Calculations on the chromium tantalum nitride CrTaN2 [R-3m, no. 166] with PET-OMat-S (machine-learned potential) (remark: without LO-TO splitting) yield a highest phonon wavenumber at q = 0 (without LO–TO splitting) of 530 cm⁻¹.
Calculations on a freestanding sheet of TiSnSSe3 (uniaxial strain of +2% parallel to the shortest primitive vector, no Poisson relaxation) with PET-OMAD-S (machine-learned potential) (remark: without LO-TO splitting) yield a highest phonon wavenumber at q = 0 (without LO–TO splitting) of 312 cm⁻¹.